{"formula": "CsC", "sg": "#189", "xc": "r2SCAN+D4", "average volume per atom [Å3/atom]": 31.6}